Simulation summary

DFT (r2SCAN) predicts that rhombohedral GaNTi2 (space group R-3m) (+2.25% [1-100]/[0001] shear strain) (remark: without LO-TO splitting) has an ω_max(Γ) of 601 cm^-1.
hybrid DFT (HSE06) gives LaTi2Ni (space group P4/mmm) a lowest zone-center optical phonon frequency (negative if imaginary) of -30.83 cm^-1.